First-principles data

Sr2Mn2OS2F2 [I4/mmm] | vdW-DF2 | volume: 18.0 Å³ per atom
orthorhombic B3 N1 P2 [No. 44], uniaxial strain ∥ [010]: +1.5% | DFT-r2SCAN | largest B–ligand distance in the first coordination shell: 1.743 angstrom | avg. transverse strain ε_T: -0.196 %
monoclinic Al2 Ge1 S1 Se3 Sn1 [No. 8] | HISS (remark: doubtful: the cell and its end members may not have kept one structure) | energy relative to the composition-weighted average of Al2Sn2Se3S and Al2Ge2Se3S in their Fmm2 forms: -7.592 meV per atom
Sr2MgSb2 [Cmc21], -0.8% uniaxial strain along [001] | DFT-PBEsol | calculated minimum direct energy gap: 0.962 eV
orthorhombic Al5 As3 Ga1 P3 [No. 25] | DFT-PBEsol (remark: doubtful) | electron effective mass m*: 0.31 m₀
cubic Ba1 Mo1 O6 Sr1 Zn1 [No. 216] | DFT-PBEsol | Hill shear modulus: 65.60 GPa | Young's modulus (Voigt–Reuss–Hill average): 171.1 GPa | second-order elastic constant C11: 215.0 GPa | second-order elastic constant C12: 111.0 GPa | second-order elastic constant C44: 76.65 GPa
W3Mn [Fm-3m] | r²SCAN+SOC | DOS near E_F (about ±0.2 eV): 0.671 states/eV per atom | largest local magnetic moment (spin contribution): 2.775 Bohr magnetons | magnitude of the largest atomic orbital magnetic moment: 0.078 Bohr magnetons
NiAs-type IrSb | vdW-DF3-opt2 | lowest zone-center optical phonon frequency (negative if imaginary): 51.22 cm⁻¹
rhombohedral S1 Te1 W1 [No. 160], (0001) biaxial strain, ε = +1% | rev-vdW-DF2 | volume: 22.5 Å³ per atom
orthorhombic strontium platinum oxide (Sr2PtO4) [No. 65] | MACE-MPA-0 (machine-learned potential) (remark: without LO-TO splitting) | highest-frequency Γ mode without LO–TO splitting: 495 cm⁻¹
hexagonal vanadium palladium nitride (V2PdN) [No. 194] | mBEEF | DOS near E_F (about ±0.2 eV): 0.623 states/eV per atom
tetragonal francium indium oxide (FrInO2) [No. 122] | DFT (LDA) | average high-frequency dielectric constant: 4.153 | n_∞ (orientational average): 2.038 | extraordinary minus ordinary refractive index: -0.037
Cd4SeTe3 [Pm], -1.5% biaxial strain in the (001) plane, other dimensions held | DFT-r2SCAN | lowest zone-center optical phonon frequency (negative if imaginary): 24.40 cm⁻¹
BaSrAgBi [F-43m], at 4 GPa | GAM | volume: 33.6 Å³ per atom
cubic dicalcium silicide [No. 225] | DFT-PBEsol | lowest zone-center optical phonon frequency (negative if imaginary): 192.3 cm⁻¹
stannite copper manganese tin sulfide [No. 121], (110) biaxial strain, ε = +1.5% | DFT-HSE06 | volume: 21.2 Å³ per atom
rock-salt calcium oxide [No. 225], uniaxial strain ∥ [110]: +0.8% | DFT (LDA) | lowest zone-center optical phonon frequency (negative if imaginary): 282.6 cm⁻¹ | average high-frequency dielectric constant: 3.877 | n_∞ (orientational average): 1.969 [expt.: unstrained CaO (Fm-3m): electronic permittivity 3.28 (square of refractive index); unstrained CaO (cubic, Fm-3m): refractive index 1.8396 (single crystal, at 589 nm, 298 K)]
monoclinic cadmium zinc telluride (CdZn2Te3) [No. 9], (001) biaxial strain, ε = +0.75% | DFT-r2SCAN | length of lattice vector a: 7.717 angstrom | cell length b: 13.40 angstrom | c: 7.617 angstrom | crystallographic density D_x: 5.599 g/cm3 | average nearest-neighbor distance: 2.685 angstrom | shortest center-to-vertex distance in the Te coordination polyhedron: 2.653 angstrom
tetragonal W-Cu-Zn compound W2Cu3Zn [No. 123] | PET-OMat-S (machine-learned potential) | volume: 13.6 Å³ per atom
monoclinic Sb1 Sc1 Se3 [No. 11], uniaxial strain ∥ [100]: -2% | r²SCAN+D3(BJ) (remark: without LO-TO splitting) | highest-frequency Γ mode without LO–TO splitting: 269 cm⁻¹
trigonal sodium indium selenide (NaInSe2) [No. 164] | DFT-HSE06 | calculated band gap: 1.96 eV
CdHg2In3Sb3Te3 [Cm] | DFT-r2SCAN | crystallographic density D_x: 6.284 g/cm3 | average nearest-neighbor distance: 2.802 angstrom | length of lattice vector a: 8.033 angstrom | cell length b: 13.91 angstrom | c: 8.052 angstrom | β (conventional cell): 109.4 degrees
rhombohedral Gd6 O12 Te1 [No. 148] | DFT-r2SCAN | bulk modulus K: 149 GPa
YZrPSe [R3m] | DFT-r2SCAN | resistivity–mean free path product in the basal plane: 35.30 10⁻¹⁶ Ω m² | bulk resistivity × MFP, c direction: 91.53 10⁻¹⁶ Ω m²